Calculated properties

At the r2SCAN molecular dynamics level, one impact of a neutral 25 eV Ar atom on rearranged form of amorphous Al2O3 with F (incident along the normal, aimed at a point 0.1 Å from the highest Al atom, on a line that passes 0.84 Å from F 1.3 Å above the top and 0.10 Å from Al at the top, slab at 0 K, at the moment of the greatest force on the projectile) (remark: one trajectory, not a mean; a learned potential made the glass) shows a force on the bombarding species of 21.9 eV/Å, a rNN(projectile–F) of 1.65 Å, a projectile depth below the topmost host atom (negative if above) of -2.44 Å and a kinetic energy E_kin of the bombarding particle of 14.85 eV. At the LAK on r2SCAN geometries level, the metal atom (of those within 4 Å) whose 1s level changes most at an O vacancy (charge +2) in low-density a-InGaZnO4 model with ρ = 5.24 g·cm⁻³ (remark: such values missed their lab check, which had only other elements; a learned potential made the glass; some sites aren't minima in HSE06; some sites include a lasting rearrangement of the glass) shows an unsigned ¹¹⁵In QCC (C_Q), avg. of 6 In sites of 362 MHz, a minimum magnitude of the ¹¹⁵In quadrupolar coupling constant C_Q over 6 In sites of 259 MHz, an upper end of the range of ¹¹⁵In C_Q magnitudes at 6 indium sites of 650 MHz and a standard deviation (1σ) of the magnitude of the ¹¹⁵In quadrupolar coupling constant C_Q over 6 In sites of 146 MHz. At the LAK on r2SCAN geometries level, an O atom (bonded to 2 Ga and 1 Zn at 1.84 to 2.01 Å) (the lower in coupling of 2 such) in amorphous gallium-zinc oxide (1:1 Ga:Zn) (defect-free, quenched sample 8) (remark: such values missed their lab check; a learned potential made the glass; the sign means little, as η is near 1) shows a ¹⁷O quadrupole coupling constant (C_Q) of -4.85 MHz. At the harmonic transition-state theory on r2SCAN+rVV10//rev-vdW-DF2 level, Si3H8* dissociating to SiH3SiH2SiH2* + H* on Ni/Si-terminated NiSi(111) at 1.9 acac/nm² (1.54 nm² cell, acac: acetylacetonate) (remark: the same calculation in rev-vdW-DF2 missed its lab check on clean surfaces' barriers; an adsorbed state may be short-lived) shows a log₁₀ of the forward rate constant kf (s⁻¹) at 200 °C of 9.8, a log₁₀ of the forward rate constant kf (s⁻¹) at 300 °C of 10.3 and a log₁₀ of the forward rate constant kf (s⁻¹) at 400 °C of 10.6. At the r2SCAN+rVV10 level, a short-circuited Cr(001)/PbZr0.5Ti0.5O3(001)/Cr(001) capacitor with a tetragonal P4mm film (16 cation planes thick, ending in (Zr,Ti)O2 below and PbO above, ordered alloy, bcc Cr strained to fit the film, abrupt single-domain model, polarized toward the top interface, planes counted from the interface that the polarization points away from) (remark: not checked against measurements) shows a LDOS at EF (cation plane 7) of 1.1e-05 per eV per cation, a LDOS at EF (cation plane 8) of 1.6e-05 per eV per cation, a LDOS at EF (cation plane 9) of 5.6e-06 per eV per cation, a LDOS at EF (cation plane 10) of 0.00013 per eV per cation, a LDOS at EF (cation plane 11) of 5.8e-05 per eV per cation and a LDOS at EF (cation plane 12) of 0.0012 per eV per cation. According to HSE06-D3(BJ)//r2SCAN+rVV10, the etch step *Zn + *SH + HCl(g) → *Zn-Cl + H2S(g) (HCl turning SH into H2S; once the site has reacted with 1 HCl) on bare ZnS(110) of the F4̄3m zinc-blende polymorph (1.22 nm² cell) (remark: not checked against measurements; a barrierless path may exist; the product is barely a minimum) has a transition-state energy relative to the adsorbed products of 0.03 eV. According to HSE06 on r2SCAN geometries, an O atom (bonded to 3 Ga; 2.83 Å from the defect) at an O vacancy with one H 2.8 Å away (charge -1; as H on metal; the missing O was bonded to 3 Ga; the metals nearest to the vacant site are Ga at 1.5 Å, Ga at 1.7 Å, Ga at 2.2 Å, Ga at 3.2 Å and Ga at 3.3 Å) in amorphous indium-gallium oxide (1:5 In:Ga) (remark: such values missed their lab check; a learned potential made the glass; metals trap two of the electrons, and in HSE06 such forms are almost never as stable as charge +1) has a ¹⁷O quadrupole coupling constant (C_Q) of 5.43 MHz. According to HSE06 on r2SCAN geometries, a struck S lattice atom in S2W (2H polytype, bonded to 3 W, 150-atom cell at 0 K, at r2SCAN+rVV10's lattice, kicked along [-0.11 -0.89 1 -0.55], 104° from pointing at a bonded neighbour, on a line that passes 1.1 Å from the S atom 4.7 Å ahead, one trajectory after a recoil of 15.7 eV) (remark: not checked against measurements) has a trajectory's peak potential energy above that of the defect-free crystal of 12.90 eV. According to r2SCAN on HSE06 geometries, a complex of a Si-for-Ga substitution and a missing Ga atom in GaP (charge 0, spin 1, about Cs symmetry, nucleus: P with 4 Ga at 2.36 to 2.38 Å, 3.85 Å from the atom with the most spin, mean of 2 alike) (remark: the isotropic part lacks core polarization) has an isotropic ³¹P hyperfine coupling constant of 21.7 MHz and an axial hyperfine parameter b of phosphorus-31 (with A∥ = a + 2b) of 9.11 MHz. At the r2SCAN+rVV10//rev-vdW-DF2 level, the reaction Cu(cyclo[CH2CH2CHCHCH2CHCHCH])* → Cu* + cyclo[CH2CH2CHCHCH2CHCHCH]* on Al/Cu-terminated η2-CuAl(001) (axes b < c < a) (remark: the same calculation in rev-vdW-DF2 missed its lab check; the saddle has no imaginary mode on a rigid slab) shows an Ea from the adsorbed reactant of 0.46 eV. According to r2SCAN+rVV10, an isolated copper adatom on a two-layer pseudomorphic copper film on the (110) surface of molybdenum (remark: the added element's arrangement is assumed) has a shortest interatomic distance to Cu at the top of the lowest hopping barrier of 2.31 Å, a perpendicular height at the transition state for the most favourable hop, referenced to the clean surface's highest atom of -0.15 Å, a QTAIM (Bader) charge at the saddle point of the lowest-barrier hop of -0.10 e and an unsigned Hirshfeld spin moment of the adatom in the transition state for the easiest hop of 0.00 Bohr magnetons. According to ωB97M-V/SMD//B3LYP-D4, the aqueous cleavage of the Si-P bond of SiH2(OH)-PH2 (a cluster model of phosphorus-doped silicon) by OH⁻ with N(CH3)4⁺ (3 further explicit waters, etchant at 1 mol/L, its parts already together, associative path) (remark: this method missed its lab check) has an activation free energy at 25 °C (largest rise from the reactants or any earlier minimum) of 53.3 kJ/mol and a log10 of the reaction rate per bond in 1/s from the Eyring equation at 25 °C with the preassociated etchant complex at 1 M of 3.5. According to hybrid DFT (HSE06), S on N's site next to interstitial H in wurtzite GaN [P63mc] (net spin 0 μB at charge +2 and 1 μB at charge +1) (remark: one charge is never the lowest (negative U); the pair isn't bound at some charges; such barriers missed their lab check, and real ones can be far lower) has an Eb,p (classical, CC diagram, q = +1 before capture) of 1.72 eV. At the PBEsol on r2SCAN geometries level, vacancy-assisted Ag migration in orthorhombic SiTi [Pnma] (on Ti's site, paired with a vacancy of Ti, axes b < c < a) (remark: the same calculation in r2SCAN missed its lab check) shows an Ea for diffusion at constant cv of 2.89 eV. At the LAK ΔSCF on r2SCAN geometries level, an O atom (bonded to 3 Hf at 2.01 to 2.22 Å; 2.5 Å from the defect's centre; 4.9 Å into the monoclinic HfO2(001) from the electrode's outer plane) at F on O's site (2.7 Å into the monoclinic HfO2(001) from the electrode's outer plane) in a stack of metal-insulator-metal stack (monoclinic HfO2(001), Ti3AlC(001) electrodes) (remark: atoms' shifts narrowly missed their lab check; one small model of the interface; atoms move off their sites; the stack's own moments are left out; the oxide's binding energies are probably too high) shows an O 1s XPS peak position in binding energy (EF = 0, calibrated to one measured peak) of 531.33 eV. According to binary-encounter-Bethe (BEB) theory on Hartree-Fock orbitals with an ωB97M-V threshold, gaseous MoF5(NiPr2) (name: (diisopropylamido)pentafluoromolybdenum) (remark: not checked against measurements) has a total electron ionization cross section at 70 eV of 22.5 Å², a total electron ionization cross section at 100 eV of 23.3 Å², a total electron ionization cross section at 200 eV of 20.2 Å², a total electron ionization cross section at 500 eV of 12.7 Å² and a total electron ionization cross section at 1000 eV of 7.96 Å². At the DFT (r2SCAN) level, the 12 Ga atoms in amorphous Ga-Zn oxide (Ga:Zn = 1:5) (defect-free, quenched sample 7) (remark: not checked against measurements; a learned potential made the glass) shows a mean initial-state ΔEB(Ga 1s) for the 11 sites with Ga–O coordination number 4 (zero at the mean of all Ga sites) of -0.02 eV. According to hybrid DFT (HSE06), a Cr-for-Ge substitution in argutite (GeO2) (in its lowest form at each charge) (remark: not checked against measurements) has an ε(0/+1) − Ev of 0.21 eV, a ∂(ε(+1/0) − E_VBM)/∂P of 2 meV/GPa and a pressure coefficient of the energy separation from the (+1/0) level up to the CBM of 51 meV/GPa. According to transition-state theory on rev-vdW-DF2//r2SCAN+rVV10, the reaction SiCl3* → SiCl2* + Cl* (further dissociation; following Si2Cl6 → SiCl3* + SiCl3*; the grafted Si is bonded to one N of the surface; SiCl3 = trichlorosilyl) on bare (0001) surface of β-Si3N4 (1.50 nm² cell) (remark: not checked against measurements; the starting surface has a lower form) has a log k (base 10, s⁻¹), 100 °C of 5.5, a log k (base 10, s⁻¹), 200 °C of 7.0, a log k (base 10, s⁻¹), 300 °C of 8.0 and a log k (base 10, s⁻¹), 400 °C of 8.7. At the DFT-LDA level, HfO2:(Sc,H) in the polar Pca2₁ phase, 6.25% cation-site Sc and 3.12% anion-site H (stress-free, one quasi-random Hf30Sc2O62H2 cell, single domain, axis 1 the long one and 3 along the polarization as counted from fluorite) (remark: not checked against measurements) shows a stiffness matrix element C44 of 91 GPa, a stiffness matrix element C55 of 98 GPa and a stiffness matrix element C66 of 136 GPa. At the HSE06 on r2SCAN geometries level, a Zn atom (bonded to 4 O; 2.89 Å from the defect) at an O vacancy with one H 2.8 Å away (charge -1; as H on metal; the missing O was bonded to 1 In, 1 Ga and 2 Zn; the metals nearest to the vacant site are Ga at 1.5 Å, In at 1.8 Å, Zn at 2.7 Å, Zn at 2.9 Å and Zn at 3.0 Å) in amorphous In-Ga-Zn oxide (In:Ga:Zn = 3:1:2) (remark: such values missed their lab check; a learned potential made the glass; it may ionize in a larger cell; metals trap two of the electrons, and in HSE06 such forms are almost never as stable as charge +1; the sign means little, as η is near 1) shows a C_Q (e²qQ/h) of ⁶⁷Zn of -13.4 MHz. According to hybrid DFT (HSE06), a complex of a C-for-O substitution and a Mg-for-Ga substitution in monoclinic Ga2O3 (charge +2, spin 1/2, on the O site with 3 Ga at a mean 1.91 Å and the Ga site with 6 O at a mean 2.00 Å, about C1 symmetry) has a N↑ − N↓ summed over all C atoms of 0.65 electrons, a N↑ − N↓ summed over all Ga atoms of 0.08 electrons, a N↑ − N↓ summed over all Mg atoms of 0.01 electrons and a N↑ − N↓ summed over all O atoms of 0.26 electrons. According to HISS, V_Ga near the interface of Al2O3 on Ga-terminated GaAs(001) (3.2 Å into the GaAs from interface 1, the upper cation-terminated (001) face of GaAs against Al2O3, at a site bonded to 4 As) (remark: one site in one model; a metastable level in HSE06; includes a wider rearrangement of the stack; the defect moves or rebonds away from this site; not converged with the cell's size; the same calculation in HSE06 missed its lab check) has an Et − Ev (+3/+2), GaAs of 0.48 eV, an Et − Ev (+2/+1), GaAs of 0.36 eV and an Et − Ev (+1/0), GaAs of 1.46 eV. At the r2SCAN with semicore states level, an O atom (bonded to 4 In at 2.19 to 2.39 Å) in amorphous In-Zn oxide (In:Zn = 2:1) (defect-free, quenched sample 3) (remark: such values missed their lab check; a learned potential made the glass) shows a ¹⁷O quadrupole coupling constant (C_Q) of -3.01 MHz. At the r2SCAN+rVV10 + harmonic transition-state theory on rescaled r2SCAN geometries and vibrations level, migration of the H interstitial in hexagonal B2Hf [P6/mmm] (no tunneling, in the fastest direction, within the (001) plane) (remark: not checked against measurements) shows a log10 of the diffusion coefficient in m²/s at 100 °C of -14.6, a log10 of the diffusion coefficient in m²/s at 400 °C of -11.1, a log10 of the diffusion coefficient in m²/s at 800 °C of -9.5, an Arrhenius activation energy Ea of diffusion at 400 °C of 0.57 eV and a log₁₀ of the diffusivity prefactor in m²/s at 400 °C of -6.8. According to DFT (r2SCAN), magnesium-doped GaAlAs2 (P-4m2) with [Mg_Al] = 1.4×10²¹ cm⁻³ (12.5% of that sublattice) (ordered alloy, periodic array of neutral dopants, at the undoped r2SCAN lattice) (remark: not checked against measurements) has an average linear lattice strain if the cell were allowed to relax of 0.314 %, a Δc/c upon cell relaxation of 0.374 %, a strain normal to the c axis if the cell were allowed to relax of 0.284 %, a fractional lattice constant change divided by dopant number density of 2.29 Å^3 and a theoretical bandgap shift caused solely by the dopants' lattice strain of -0.032 eV. According to r2SCAN ΔSCF on r2SCAN+rVV10 geometries, a Si atom (in C6H15O3Si; bonded to 3 O, and to F of the surface) of reacted Si(OEt)4 (split into C6H15FO3Si (with F from the slab, with no bond to the surface) and C2H5O (on Si)) on (2×1)-reconstructed Si(100) surface with each dimer atom capped by one F (coverage 0.85 per nm²) (remark: its lab check passed, but had no case like this; other products may be lower) has a Si 2p3/2 BE (vs. E_vac of the adsorbate-free surface, one-point calibration to experiment) of 108.12 eV, a Si 2p3/2 chemical shift referenced to the substrate's own Si 2p3/2 line of 2.58 eV, a Si 2p3/2 BE shift from the substrate line (initial-state part only) of 0.06 eV and a Si 2p3/2 core-level shift from the substrate line (final-state part only) of 2.52 eV. According to r2SCAN+rVV10//rev-vdW-DF2, the reaction 7 AlH3(N(CH3)3)(g) + 3 [CuI]3(g) → Cu9Al4(s) + 3 AlI3(g) + 7 N(CH3)3(g) + 21/2 H2(g) (remark: this method missed its lab check, putting depositions too far uphill) has an electronic energy of reaction of -11.13 eV, a Gibbs reaction energy at 200 °C, all gases at 1 bar each of -17.02 eV, a Gibbs reaction energy at 300 °C, all gases at 1 bar each of -18.16 eV and a Gibbs reaction energy at 400 °C, all gases at 1 bar each of -19.31 eV. At the r2SCAN+rVV10 level, the band of the antisymmetric deformation of CH3 bonded to Ir (2 modes per cell) at the reacting site before the step Me* → CH2* + H* (earlier: Me is adsorbed alone) on bare Ir(111) (1.0 nm² cell) (remark: not checked against measurements) shows a surface-normal component of the infrared intensity per cell of 0.0 km/mol. At the DD-RSH-CAM level, a Br-for-Se substitution in triclinic ordered GeSe0.75S0.25 [P-1] (an ordered alloy, on the 2i site with 3 Ge neighbours at a mean 2.56 Å) (remark: a charge may not be stable; a further charge may be stable; this method missed its lab check) shows a max. stable charge state q of 1 e and a minimum stable charge q_min of -1 e. At the HSE06 on r2SCAN geometries level, an O atom (bonded to 3 Ga; 3.91 Å from the defect) at interstitial H (charge +1; as a hydroxyl; nearest metals Ga at 2.4 Å, Ga at 2.4 Å, Zn at 2.4 Å, Ga at 2.8 Å and Zn at 3.1 Å) in amorphous oxide with a metal composition of In:Ga:Zn = 1:4:1 (remark: such values missed their lab check; a learned potential made the glass) shows a ¹⁷O quadrupole coupling constant (C_Q) of 4.60 MHz. According to HISS, an O vacancy with added H and F near the interface of SiO2 on Si0.75Ge0.25(001) strained to Si (0.3 Å into the Si0.75Ge0.25 from interface 1) (remark: one site in one model; shallow levels aren't counted) has a stable charge from the valence band maximum to the conduction band minimum of Si0.75Ge0.25 of 0.00 e.